{"formula": "CsZnP", "sg": "P-6m2", "case": "-2.4% uniaxial strain along [1-100], other dimensions held", "xc": "r²SCAN", "remark": "doubtful", "me* [m₀]": 0.57}
{"formula": "fcc Ir", "sg": "Fm-3m", "case": "+3% biaxial strain in the (110) plane", "xc": "rMS-RPBEl", "density of states N(E) averaged over approximately EF ± 0.2 eV [states/eV per atom]": 0.957, "average vF [10⁵ m/s]": 7.498, "energy relative to the unstrained structure [meV atom⁻¹]": 61.72, "⟨σ∥⟩ (tension positive) [GPa]": 22.27}
{"formula": "Be3CdS4", "sg": "P-43m, No. 215", "case": "using the Be3ZnS4 cell parameters", "xc": "GGA-PBEsol", "νH": 0.346, "polycrystalline longitudinal elastic wave velocity vl [km s⁻¹]": 6.798, "S-wave velocity of the polycrystalline material [km s⁻¹]": 3.301, "Debye temperature from elastic constants [K]": 444.1}
{"formula": "Cu3Au-type NiPt3", "xc": "LDA (VWN)", "remark": "doubtful", "average vF [10⁵ m/s]": 2.910}
{"formula": "CuAl5Se8", "sg": "F-43m, No. 216", "xc": "HSE", "remark": "doubtful: it includes the strain energy of another functional's geometry", "formation energy from the elements [eV atom⁻¹]": -0.92}
{"formula": "W3ReMn8", "sg": "P3m1, No. 156", "xc": "WC", "remark": "doubtful: it includes the strain energy of another functional's geometry", "formation energy from the elements [eV atom⁻¹]": -0.16}
{"formula": "TaNbCo4", "sg": "P63mc", "case": "spins ferromagnetic", "xc": "GGA-PBEsol", "remark": "doubtful", "largest local magnetic moment (spin contribution) [Bohr magnetons]": 0.178}
{"formula": "TiFe2In", "sg": "P4/mmm, No. 123", "case": "up-up-down-down spin configuration", "xc": "r²SCAN", "remark": "doubtful", "average volume per atom [Å3/atom]": 15.3}